{"formula": "HfTaNbC3", "sg": "Imm2", "case": "(010) surface, slab thickness = 9.0 Å", "xc": "PBEsol", "DOS within ~0.2 eV of EF [states/eV per atom]": 0.226}
{"formula": "Au3CuIn2", "sg": "P4mm", "xc": "r2SCAN+D4", "DOS within ~0.2 eV of EF [states/eV per atom]": 0.283}
{"formula": "Si5CGe4", "sg": "R3m", "case": "(11-20) surface, slab thickness = 7.5 Å", "xc": "PBEsol", "DOS within ~0.2 eV of EF [states/eV per atom]": 0.260}
{"formula": "PtPdSi2", "sg": "Pmc2_1", "case": "(010) surface, slab thickness = 17.8 Å", "xc": "PBE", "DOS within ~0.2 eV of EF [states/eV per atom]": 0.420}
{"formula": "Te", "sg": "Pm-3m", "case": "(001) surface, slab thickness = 16.0 Å", "xc": "LDA", "DOS within ~0.2 eV of EF [states/eV per atom]": 0.633}
{"formula": "Ag2CuSn", "sg": "P2_1/m", "case": "(010) surface, slab thickness = 6.8 Å", "xc": "r2SCAN", "remark": "doubtful: the k-mesh, or the interpolation on it, may be too coarse", "DOS within ~0.2 eV of EF [states/eV per atom]": 0.368}
{"formula": "PtNiSi2", "sg": "Pmn2_1", "case": "(100) surface, slab thickness = 3.5 Å", "xc": "PBEsol", "remark": "doubtful", "DOS within ~0.2 eV of EF [states/eV per atom]": 0.747}
{"formula": "AuFeTe2", "sg": "P-3m1", "case": "(10-10) surface, slab thickness = 3.6 Å", "xc": "PW91", "remark": "doubtful", "DOS within ~0.2 eV of EF [states/eV per atom]": 1.543}